Simulation summary

HgP$_{2}$ [Pna2$_{1}$], +0.75% uniaxial strain along [001]; PBEsol (remark: without LO-TO splitting); ω$_{max}$(Γ): 456 1/cm
Cu$_{2}$HgSiSe$_{2}$Te$_{2}$ [Fmm2]; PET-MAD-S 1.6 (machine-learned potential); lowest Γ-point phonon frequency excluding acoustic modes (imaginary reported as negative): 31.75 1/cm
CaCd2ZnTe4 [R3m]; SevenNet-l3i5+D3(BJ) (machine-learned potential); V/N: 34.8 Å³ per atom
antifluorite Sr$_{2}$Si, -1.6% biaxial strain in the (001) plane; vdW-DF-cx; strain energy: 4.383 meV per atom; mean in-plane stress σ$_{∥}$ (positive = tensile): -1.264 GPa
WSi$_{2}$ [Fddd]; PBEsol; computed band-gap energy: 0.00 eV [lab value: WSi2 (hexagonal, P6222): band gap 0.4 eV (film, resistivity vs temperature)]
Sc$_{3}$Pt$_{2}$Al [Immm], -1% biaxial strain in the (001) plane; r2SCAN; unit cell dimension a: 3.565 angstrom; b: 4.311 angstrom; lattice parameter c: 14.62 angstrom; mass per unit volume: 8.162 g/cc; average nearest-neighbor distance: 2.713 angstrom; shortest Al–X distance (X in the first shell): 2.797 angstrom
Pd$_{2}$AlSn$_{3}$ [Pn$\bar{3}$m]; SCAN+rVV10 (remark: doubtful: it includes the strain energy of another functional's geometry); E$_{form}$: -0.46 eV per atom
ordered Fe3Al0.5Ga0.5Si2 [No. 139], +3% uniaxial deformation along [001], cell otherwise fixed; PBEsol; density of states N(E) averaged over approximately E$_{F}$ ± 0.4 eV: 0.678 states/eV per atom; strain energy: 10.64 meV per atom; uniaxial stress (tension positive): 10.35 GPa
FeN$_{4}$ [P$\bar{1}$]; TM (remark: doubtful: the average over energy may be far from the value at the Fermi level itself, and can even change the other way); density of states N(E) averaged over approximately E$_{F}$ ± 0.4 eV: 0.297 states/eV per atom
rock-salt SnSe, +1.2% uniaxial strain along [110]; BEEF-vdW; strain energy: 0.688 meV per atom; uniaxial stress (tension positive): 0.652 GPa
BaSr$_{2}$CaO$_{4}$ [P4/mmm]; SevenNet-0 (machine-learned potential); bulk modulus K: 83 GPa
NaIrS$_{2}$ [P$\bar{3}$m1]; PBEsol; bulk modulus K: 78 GPa
Ti3Ru4Cu [Pmmm], on the lattice of Ti3Ru4Al; vdW-DF3-opt1; density of states N(E) averaged over approximately E$_{F}$ ± 0.2 eV: 0.716 states/eV per atom
AlAsO$_{4}$ [I$\bar{4}$]; r2SCAN (remark: without LO-TO splitting); ω$_{max}$(Γ): 992 1/cm
RbBaSb [P6$_{3}$/mmc]; LDA; isotropic shear modulus μ (Hill approximation): 11.54 GPa; Young's modulus E in the Hill approximation: 30.20 GPa; single-crystal elastic constant C11: 50.95 GPa; single-crystal elastic constant C12: 36.64 GPa; single-crystal elastic constant C13: 7.69 GPa; single-crystal elastic constant C33: 40.99 GPa
Ba$_{3}$SrO$_{8}$ [Immm]; r2SCAN+D3(BJ) (remark: doubtful: it includes the strain energy of another functional's geometry); energy of mixing ΔE$_{mix}$ (reference states: BaO$_{2}$ and SrO$_{2}$, both in space group I4/mmm): 14.57 meV per atom
MgAs$_{2}$ [I4$_{1}$22]; revTPSS; harmonic average of the effective mass of holes over crystal directions: 0.279 m0
CoSn [P6$_{3}$/mmc]; rVV10 (remark: without LO-TO splitting); ω$_{max}$(Γ): 203 1/cm
ZnPbHg2SeTe3 [Pmm2]; HSE06; V/N: 34.5 Å³ per atom
In$_{2}$Te [R$\bar{3}$m], at 6 GPa; SCAN+rVV10; density of states N(E) averaged over approximately E$_{F}$ ± 0.2 eV: 0.315 states/eV per atom
La$_{6}$Sb$_{3}$Se$_{2}$S [C2/m], +3% uniaxial strain along [010], other dimensions held; CHGNet 0.3.0 (machine-learned potential); strain energy: 7.318 meV per atom; uniaxial stress (tension positive): 2.341 GPa
L12-ordered Ni$_{3}$Co; r2SCAN (remark: without LO-TO splitting); ω$_{max}$(Γ): 292 1/cm
Mg$_{2}$Zn$_{3}$S$_{4}$Se [Imm2]; r2SCAN+rVV10; harmonic average of the effective mass of holes over crystal directions: 0.596 m0
Cs3Au2Cl [P4/mmm]; PBEsol; static k value: 9.1